Calculated properties

* ordered Hg0.5Zn0.5SnSb2 (space group I-4), shear strain of +4.5% between the [110] and [001] directions: hybrid DFT (HSE06) (remark: doubtful: the k-points may have missed a band edge, or a crossing of bands) computed electronic band gap 0.18 eV
* Nb3Pd2 (space group I4/mmm), -3% isotropic strain within the (001) plane: optB88-vdW computed electronic band gap 0.00 eV